- (2×1)-reconstructed Si(001) with all other surface sites left bare, band of the Si-H stretch of SiH bonded to Ge and two Si (one mode per cell) at the reacting site before the step H* + Cl* → HCl(g) (at the two atoms of one dimer (Si-H and Ge-Cl)), 2.4 nm² surface cell: r2SCAN+rVV10 (remark: not checked against measurements) infrared intensity I_⊥ (per cell, field perpendicular to the surface plane) 10 km/mol
- clean Rh(111), band of the Mo-O stretch of O bonded to Mo (one mode per cell) at the reacting site after the step MoO2Cl* → MoO2* + Cl* (earlier: MoO2Cl2 dissociates at its bond to Cl), 1.0 nm² surface cell: rev-vdW-DF2 (remark: not checked against measurements; the product may have lower forms) infrared intensity I_⊥ (per cell, field perpendicular to the surface plane) 74 km/mol
- amorphous SiO2 slab bearing 4.1 OH per square nanometer of surface, band of the Hf-N stretch of N bonded to two C and Hf (mixed with the skeletal bend at N bonded to two C and Hf; N-C stretch of CH2 bonded to C and N; the lower in wavenumber of 2 such; 2 modes per cell) at the reacting site before the step O-H* + O-Hf(NEtMe)3* → (O)2Hf(NEtMe)2* + HNEtMe (earlier: Hf(NEtMe)4 binds at O-H and loses NEtMe as HNEtMe), 1.5 nm² surface cell: GGA-PBEsol (remark: not checked against measurements; one small patch, and a learned potential made the glass; rough, from few k-points) in-plane infrared intensity I_x + I_y per cell 59 km/mol
- OH-covered monoclinic HfO2(-111) (2.3 terminal OH nm⁻², 2.3 bridging OH nm⁻²), band of the O-H stretch of hydrogen-bonded OH bonded to two Hf (one mode per cell) at the reacting site before the step OH* + MeSO3H → O3SMe* + H2O, 1.3 nm² surface cell: GGA-PBEsol (remark: not checked against measurements) infrared intensity I_⊥ (per cell, field perpendicular to the surface plane) 47 km/mol